1. Pb₅Mg₃S₇Se in R3m, +1.6% biaxial strain in the (0001) plane: PBE0 calculated band gap 1.3 eV
2. WSTe, ultrathin sheet: WC (remark: doubtful) ionization energy 4.4 eV
3. CsCl-type AlNi, +3.6% uniaxial strain along [001]: r²SCAN (remark: without LO-TO splitting) highest-frequency Γ mode without LO–TO splitting 308 cm-1
4. MoWCr₂N₄ in Pmm2, +1.5% biaxial strain in the (001) plane: PBEsol longest N bond length in the first coordination shell 2.175 angstrom, strain component in the direction normal to (001) -0.719 %
5. PtSnS₂Se₂, ultrathin sheet: PBE0@PBE calculated band gap 2.3 eV
6. ordered GaTe₀.₅Se₀.₅, ultrathin sheet: vdW-DF-cx (remark: doubtful) ionization energy 5.4 eV
7. Al₂CoRu in P4/mmm, -0.8% biaxial strain in the (001) plane: SevenNet-l3i5 (machine-learned potential) (remark: without LO-TO splitting) highest-frequency Γ mode without LO–TO splitting 345 cm-1
8. ordered Na₀.₅Li₂.₅Sb in P3m1: PET-OMat-S+D3(BJ) (machine-learned potential) bulk modulus 29 GPa
9. tetragonal SnK₂Br₆ in P4/mnc, +2% uniaxial strain along [100]: HSE06@PBE calculated band gap 2.6 eV
10. TaSbO5 in Pm: PBE lowest Γ-point phonon frequency excluding acoustic modes (imaginary reported as negative) 58.33 cm-1, mean high-frequency relative permittivity 4.740, n_∞ (orientational average) 2.177
11. NbFeO₄ in Cmmm: PW91 (remark: not the ground state; doubtful: it includes the strain energy of another functional's geometry) enthalpy of formation -2.1 eV atom⁻¹
12. Ni₇CoSi₄ in P3̄m1: PET-OMat-S (machine-learned potential) (remark: without LO-TO splitting) highest-frequency Γ mode without LO–TO splitting 400 cm-1
13. Co₂Pt₂GeSi₃ in Pm: PBEsol enthalpy of formation -0.6 eV atom⁻¹
14. ordered Si₀.₅Ge₀.₅ in P6₃/mmc, -2.4% uniaxial strain along [11-20]: GFN1-xTB (tight binding) volume per atom 23 Å³/atom
15. Ti₂Zr₂Si₃Ge in Pm, +0.75% shear strain between [100] and [001]: MACE-MPA-0 (machine-learned potential) E(ε) − E(0) 0.249 meV/atom, shear stress σ_s 0.645 GPa
16. SnGe₃SSe₃ in Pm, +3.6% uniaxial strain along [010], other dimensions held: HSE06@PBE calculated min. direct gap 1.329 eV
17. CuMgO₂ in P6̄m2: MACE-MPA-0 (machine-learned potential) volume per atom 11 Å³/atom
18. Sn3Sb2Te6 in C2/m, +1.5% biaxial strain in the (010) plane: PET-OMAD-S (machine-learned potential) E(ε) − E(0) 4.185 meV/atom, average in-plane stress (σ_xx + σ_yy)/2 (tensile > 0) 1.363 GPa
19. NiPt₃Zr₄Ge₄ in R3m: MACE-MPA-0 (machine-learned potential) volume per atom 19 Å³/atom
20. NbWCN in I4̄m2: PBEsol volume per atom 10 Å³/atom
21. HfTe₂, ultrathin sheet: HSE06 calculated band gap 0.0 eV
22. ordered W₀.₅Mo₀.₅S₃ in P4mm: vdW-DF-cx (remark: doubtful: it relaxed to a cell whose proportions differ from the given one's by over 8%) volume per atom 28 Å³/atom
23. PbGeO3 in Pm-3m: PBE polycrystalline longitudinal elastic wave velocity v_l 5.700 km/s, v_t (polycrystal) 3.353 km/s, Debye temperature derived from elastic moduli 485.8 K
24. Heusler Co₂MoSi: PBEsol theoretical density 8.464 g/cm^3, mean NN distance 2.489 angstrom, lattice constant a 5.747 angstrom, mean bond length between the Mo site and its 8 nearest neighbours 2.489 angstrom
25. Cd5MgTe6 in C2/m: revTPSS calculated band gap 0.0 eV
26. WHfO₄ in P2₁: LDA (remark: doubtful: it includes the strain energy of another functional's geometry) enthalpy of formation -3.0 eV atom⁻¹
27. InBPSb in R3m: PBE enthalpy of formation 0.1 eV atom⁻¹
28. In4Te2SeS in Cm: PBEsol volume per atom 28 Å³/atom
29. CeO in R3m, at 6 GPa: PBEsol (remark: not the ground state) lattice constant a 3.761 angstrom, c-axis length 18.20 angstrom, theoretical density 6.977 g/cm^3, mean NN distance 2.264 angstrom, distance from cerium to the closest atom in its first coordination shell 2.210 angstrom, longest Ce bond length in the first coordination shell 2.470 angstrom [measured: CeO (Fm-3m) at ambient pressure: density = 7.9 g/cm³]
30. AgPO₃ in Fd3̄m: r²SCAN Hill shear modulus 103.5 GPa, E_VRH 270.5 GPa, elastic stiffness constant C11 342.6 GPa, elastic stiffness constant C12 178.8 GPa, elastic stiffness constant C44 121.1 GPa
31. ordered Hf₀.₇₅Zr₀.₂₅O₂ in Pmm2, +1% uniaxial strain along [001], other dimensions held: LDA (remark: doubtful) hole effective mass m_h* harmonically averaged over directions 1.232 m₀
32. NbTaNa₂O₆ in R3: PBE (remark: doubtful) distance from sodium to the closest atom in its first coordination shell 2.458 angstrom